Calculated properties

HgCdSTe [P3m1, No. 156] by Stillinger-Weber (force field) -> C44 19.69 GPa, ν_VRH 0.322, vL (polycrystal) 3.416 km/s, polycrystalline shear wave velocity 1.751 km/s, θD from the mean sound velocity 189.8 K
Al2Ga2As3Sb [R3m, No. 160] by PET-OMat-S (machine-learned potential) -> C44 31.79 GPa, ν_VRH 0.243, HV (empirical estimate) 5.304 GPa, vL (polycrystal) 4.833 km/s, polycrystalline shear wave velocity 2.816 km/s, θD from the mean sound velocity 316.8 K
CuAgTi2 [P4mm, No. 99] by EAM (force field) (remark: doubtful: it relaxed to a cell whose proportions differ from the given one's by over 8%) -> C44 68.48 GPa
Al2NP [R3m, No. 160] by SevenNet-l3i5+D3(BJ) (machine-learned potential) -> C44 26.05 GPa, ν_VRH 0.354, HV (empirical estimate) 5.398 GPa